Computed values

Crystal  Case  Functional  Remark  Result
BuOH adsorbed on TiN(111), with a full layer of O in the places of the next N  molecularly adsorbed at 1.08 per nm²  vdW-DF2  an idealized termination; a bond of the surface opens  shortest bond from adsorbate O to surface Ti 2.10 Å
OH/C54-TiSi2(001), clean surface  molecularly adsorbed at 0.64 per nm²  RPBE  the thin slab distorts; the surface is metastable, as it has a lower form  shortest bond from adsorbate O to surface Ti 1.85 Å
H2O2 adsorbed on bare Ti(0001)  coverage 0.84 per nm², reacted: split into 2 × OH (on Ti), 1 O-O bond opened  rev-vdW-DF2  the program warned about an electronic state  shortest bond from adsorbate O to surface Ti 2.09 Å
Ti(OMe)4 adsorbed on hydroxylated anatase TiO2(001), with 4.7 terminal OH per nm²  coverage 0.78 per nm², intact  r2SCAN+rVV10  the real surface's reconstruction is left out  shortest bond from adsorbate O to surface Ti 2.02 Å; shortest bond from adsorbate Ti to surface O 1.96 Å; largest change in Ti-O bond length on adsorption 0.173 Å; largest change in C-O bond length on adsorption 0.026 Å